First-principles data

crystal; case; method; remark; through-thickness polarization induced by a 1 MV/cm field (polarity with the stronger response) [μC/cm²]; stored energy density U (E = 1 MV/cm, out of plane, softer polarity) [J/cm³]
perovskite KNbO3; (110) film at +2% biaxial strain, space group Cm, pseudocubic axes a ≤ b, single domain at 0 K and fixed strain; DFT-LDA; "the same calculation in r2SCAN+rVV10 missed its lab check; functionals give different space groups; seems to include a switch that may be irreversible; the cell is polar, so this may be a frozen ferroelectric's response; one mode may be slightly unstable; r2SCAN+rVV10 missed a lab check of how strain shifts anatase's soft mode"; 27.62; 5.78